AlGa3O6 in Cm by DFT (PBEsol) => avg. distance from Ga to its 4 NNs 1.884 Å, avg. distance from Al to its 4 NNs 1.900 Å
Al1 As2 Ga1 In3 P3 in Cm by DFT (PBE) => avg. distance from Ga to its 4 NNs 2.471 Å, avg. distance from Al to its 4 NNs 2.436 Å
Ga4P3As in Cm by DFT (PBEsol) => avg. distance from Ga to its 4 NNs 2.379 Å
Ga3 O6 Sc1 in Cm by DFT (PBEsol) => avg. distance from Ga to its 4 NNs 1.944 Å
Al1 As2 Ga3 P1 Sb1 in Cm by DFT (PBEsol) => avg. distance from Ga to its 4 NNs 2.485 Å, avg. distance from Al to its 4 NNs 2.464 Å
Al3 As2 Ga1 P1 Sb1 in Cm by DFT (PBEsol) => avg. distance from Ga to its 4 NNs 2.468 Å, avg. distance from Al to its 4 NNs 2.492 Å
As2 Ga2 In2 P1 Sb1 in Pmm2 by DFT (PBEsol) => avg. distance from Ga to its 4 NNs 2.509 Å
Al2 As1 Ga1 In1 Sb3 in Pm by DFT (PBEsol) => avg. distance from Ga to its 4 NNs 2.593 Å, avg. distance from In to its 4 NNs 2.763 Å